## TaCo2 (Fd-3m), +1% biaxial strain in the (111) plane
r²SCAN results
magnetic moment per atom: 1.0 μB per atom